We ran SCAN on thallium tetrachlorozincate (P2_1, #4) (remark: doubtful: it includes the strain energy of another functional's geometry) and found that its heat of formation is -1.25 eV atom⁻¹.
When AlCuI4 (C2/m, #12) is calculated with PBE+D3(BJ), the electron effective mass is 0.59 m0.
When a (001)-oriented surface of face-centered cubic platinum (7.9 Å film) is calculated with PBE, the calculated band-gap energy is 0.00 eV. When bulk Pt (Fm-3m) is measured, the band gap is 0 eV (a metal, no gap).
We ran PBE on BaNbSbO6 (P312) and found that its B0 is 83 GPa.
We ran WC on Ge3SnSi2N8 (C2) (remark: doubtful: it includes the strain energy of another functional's geometry) and found that its heat of formation is -0.37 eV atom⁻¹.
We ran PBE on a Se-on-P substitution in BaPPt (P2_13, #198) (1 in 8) and found that its electronic density of states near the Fermi level (within about 0.4 eV) is 0.414 states/eV per atom.
We ran LDA on a sheet of VS2 (P-3m1) (1 layer) and found that its cleavage energy Ecl is 0.35 J/m².
When a (11-20)-oriented surface of InP3Sb2 (P-6m2, #187) (9.2 Å film) is calculated with PBEsol, the mean nearest-neighbour distance is 2.499 Å, the height difference between the highest and lowest nuclei in the film is 7.052 Å and the shortest interatomic contact is 2.356 Å.
We ran optB88-vdW on neutral Li in an interstitial position in C2SiTa (R3m, #160) (28-atom cell) and found that its electronic density of states near the Fermi level (within about 0.4 eV) is 0.296 states/eV per atom.
When zinc-blende beryllium selenide is calculated with r2SCAN0, the calculated band-gap energy is 4.51 eV. In the lab, BeSe (F-43m) shows a band gap of 4.3 eV (adamantine, 300 K).
When a (001)-oriented surface of CoCu2 (I4/mmm, #139) (22.5 Å film) is calculated with RPBE, the net magnetization is 0.54 μ_B/atom.
We ran PET-OMat-S (machine-learned potential) on a neutral Mo-on-vanadium antisite in MoN2V (P-3m1, #164) (36-atom cell, from the pure elements) and found that its formation energy is 1.33 eV.
We ran r2SCAN on a neutral missing Ge atom (next to 1 Ge and 3 Sn) in GeSn (P2_1/m, #11) (24-atom cell) and found that its electronic density of states near the Fermi level (within about 0.4 eV) is 0.295 states/eV per atom.
When the (100) surface of InAl2P2As (Imm2) (6.0 Å film) is calculated with PBEsol, the mean nearest-neighbour distance is 2.394 Å, the height difference between the highest and lowest nuclei in the film is 4.718 Å and the shortest interatomic contact is 2.327 Å.
We ran PBE on a neutral missing Al atom (site 1 of 8) in Al12Hf3Sc (P4mm, #99) (32-atom cell) and found that its mean outward NN displacement Δr around the defect is -0.024 Å and its largest displacement of a host atom is 0.106 Å.
We ran HSE06 on a nanosheet of Hf4S4Se3Te and found that its ionization energy is 5.94 eV.
When In2Ga2AlP5 (R3m) is calculated with PET-OMat-S (machine-learned potential), the heat of formation is -0.36 eV atom⁻¹.
When a sheet of In2TeSe (P63mc) (2 layers) is calculated with LDA+SOC, the mh* (harmonic average over directions) is 0.203 m0.
We ran MACE-MPA-0 (machine-learned potential) on HfO6Sr2Ti (I4/m, #87) and found that its max. Γ phonon freq. (computed cell) is 795.3 cm^-1.
When a (010)-oriented surface of Pb5Se2Te3 (C2/m, #12) (12.6 Å film) is calculated with revPBE, the ionization energy is 4.34 eV.
When a Zr-on-Ti substitution in Si4TiW (F222, #22) (1 in 6) is calculated with PBEsol, the energy of substitution is 0.43 eV.
We ran MACE-MPA-0 (machine-learned potential) on a (010)-oriented surface of tsumgallite (GaHO2) (4.5 Å film) and found that its surface energy σ is 1.00 J/m².
We ran revPBE on a neutral Pt-on-Li antisite in LiNaPt4 (F-43m, #216) (24-atom cell) and found that its electronic density of states near the Fermi level (within about 0.4 eV) is 0.582 states/eV per atom.
When a (11-20)-oriented surface of Al3CuNi (P-3m1, #164) (6.1 Å film) is calculated with PBEsol (remark: doubtful), the electronic density of states near the Fermi level (within about 0.2 eV) is 0.476 states/eV per atom.